Mn2O6Ti (P42/mnm, #136), temperature: 300 by Boltzmann equation in r2SCAN+U (remark: without scattering by spins) → average lattice thermal conductivity at 300 K from the Boltzmann transport equation with r2SCAN+U 25.29 W/mK, lattice thermal conductivity along the least conductive direction at 300 K (BTE, r2SCAN+U) 21.21 W/mK, r2SCAN+U Boltzmann-transport phonon thermal conductivity anisotropy factor (highest/lowest direction) at T = 300 K 1.58